formula  space group  system  theory  remark  result
monoclinic zirconia  -  nitrogen in an interstitial position (N_i), spin state with total moment 0 μB for defect charge +5 and 1 μB for defect charge +4, metastable form of the defect at charge +5  HISS  a lower electronic state was found; one charge is never the lowest (negative U); an unsure charge correction; other motions may carry the capture; such barriers missed their lab check, and real ones can be far lower  Eb (Marcus), electron capture, q = +5 1.94 eV
α-gallium nitride  -  beryllium on the gallium site complexed with magnesium on the gallium site (BeGa–MgGa), M_tot = 1 μ_B at q = -1, M_tot = 0 μ_B at q = -2  r2SCAN  the pair isn't bound at some charges; from an extrapolated curve; such barriers missed their lab check, and real ones can be far lower  Eb (Marcus), electron capture, q = -1 2.47 eV; hole capture barrier Eb (classical, CCD, initial charge state q = -2) 0.15 eV; activation barrier for capture of a hole at charge -2, Marcus model 0.09 eV
α-alumina  -  tungsten on the aluminum site (WAl), M_tot = 1 μ_B at q = +2, M_tot = 2 μ_B at q = +1  r2SCAN  a lower state was found; such barriers missed their lab check, and real ones can be far lower  activation barrier for capture of a hole at charge +1, Marcus model 0.39 eV
disilicon dinitride oxide  Cmc2_1, orthorhombic  oxygen-on-nitrogen antisite (ON), spin state with total moment 0 μB for defect charge -1 and 1 μB for defect charge -2, metastable form of the defect at charge -2  HISS  one charge is never the lowest (negative U); from an extrapolated curve; such barriers missed their lab check, and real ones can be far lower  Eb (Marcus), electron capture, q = -1 0.39 eV
diamond-cubic germanium  Fd-3m, cubic  sulfur–vacancy pair (SGe–VGe), M_tot = 1 μ_B at q = -1, M_tot = 0 μ_B at q = -2  DD-r2SCAN  less sure for a partly filled level; depends on the cell's size; other motions may carry the capture; such barriers missed their lab check, and real ones can be far lower  activation barrier for capture of a hole at charge -2, Marcus model 0.73 eV
c-boron nitride  -  boron-on-nitrogen antisite (BN), M_tot = 1 μ_B at q = +1, M_tot = 2 μ_B at q = 0  r2SCAN  the spin is unsure; such barriers missed their lab check, and real ones can be far lower  activation barrier for capture of a hole at charge 0, Marcus model 0.00 eV
baddeleyite-type hafnium oxide  -  carbon on the oxygen site complexed with tin on the hafnium site (CO–SnHf), 3-fold Hf-coordinated O site, mean distance 2.08 Å, total magnetic moment 0 μB for q = +2 and 1 μB for q = +1, metastable configuration for q = +1  r2SCAN  it has rearranged away from the named sites; one charge is never the lowest (negative U); the host also self-traps holes; from an extrapolated curve; such barriers missed their lab check, and real ones can be far lower  activation barrier for capture of a hole at charge +1, Marcus model 2.08 eV
hexagonal lanthanum oxide  -  germanium on the lanthanum site (GeLa), spin state with total moment 1 μB for defect charge 0 and 0 μB for defect charge -1, metastable form of the defect at charge 0  HSE06  one charge is never the lowest (negative U); the host also self-traps holes; such barriers missed their lab check, and real ones can be far lower  activation barrier for capture of a hole at charge -1, Marcus model 0.23 eV
beta-gallium oxide  C2/m, monoclinic  hydrogen in an interstitial position complexed with an oxygen self-interstitial (H_i–O_i), M_tot = 0 μ_B at q = +1, M_tot = 1 μ_B at q = 0  DD-r2SCAN  a lower electronic state was found; one charge is never the lowest (negative U); one vibration describes it poorly; the host also self-traps holes; from an extrapolated curve; such barriers missed their lab check, and real ones can be far lower  activation barrier for capture of a hole at charge 0, Marcus model 0.05 eV
wurtzite ZnO  P63mc  Mo on Zn's site, net spin 0 μB at charge +4 and 1 μB at charge +3  HISS  an unsure charge correction; such barriers missed their lab check, and real ones can be far lower  Eb (Marcus), electron capture, q = +4 0.53 eV; hole capture barrier Eb (classical, CCD, initial charge state q = +3) 0.08 eV; activation barrier for capture of a hole at charge +3, Marcus model 0.08 eV
ordered Hf0.5Zr0.5O2  Pc, monoclinic  missing oxygen atom complexed with hydrogen in an interstitial position (V_O–H_i), at an O site coordinated by 2 Hf and 1 Zr (mean distance 2.11 Å), magnetic moment 0 μB in charge state +3 and 1 μB in charge state +2  HSE06  one charge is never the lowest (negative U); the pair isn't bound at some charges; such barriers missed their lab check, and real ones can be far lower  Eb (Marcus), electron capture, q = +3 0.10 eV
anatase (titanium dioxide)  -  tin on the titanium site (SnTi), M_tot = 1 μ_B at q = +1, M_tot = 0 μ_B at q = 0  HSE06  from an extrapolated curve; such barriers missed their lab check, and real ones can be far lower  Eb (Marcus), electron capture, q = +1 0.73 eV
4H-silicon carbide  P6_3mc, hexagonal  missing silicon atom complexed with fluorine in an interstitial position (V_Si–F_i), at the h site of Si, total magnetic moment 1 μ_B for q = 0 and 2 μ_B for q = -1  DD-r2SCAN  the spin is unsure; may be a broken-symmetry spin state; such barriers missed their lab check, and real ones can be far lower  activation barrier for capture of a hole at charge -1, Marcus model 2.08 eV
wurtzite aluminum nitride  P6_3mc, hexagonal  gallium on the aluminum site complexed with a missing aluminum atom (GaAl–VAl), M_tot = 3 μ_B at q = 0, M_tot = 2 μ_B at q = -1  DD-r2SCAN  the carrier changes its orbital on the way; such barriers missed their lab check, and real ones can be far lower  activation barrier for capture of a hole at charge -1, Marcus model 1.10 eV
cubic yttrium oxide  Ia-3, cubic  nickel on the yttrium site (NiY), 6-fold O-coordinated Y site, mean distance 2.28 Å, total magnetic moment 2 μB for q = -1 and 1 μB for q = -2, metastable configuration for q = -2  HISS  a lower electronic state was found; a real capture probably passes through an excited state; one vibration describes it poorly; the host also self-traps holes; such barriers missed their lab check, and real ones can be far lower  activation barrier for capture of a hole at charge -2, Marcus model 1.64 eV
bixbyite indium oxide  Ia-3, cubic  tellurium on the oxygen site (TeO), M_tot = 0 μ_B at q = +2, M_tot = 1 μ_B at q = +1  DD-r2SCAN  one charge is never the lowest (negative U); the host also self-traps holes; from an extrapolated curve; such barriers missed their lab check, and real ones can be far lower  activation barrier for capture of a hole at charge +1, Marcus model 0.47 eV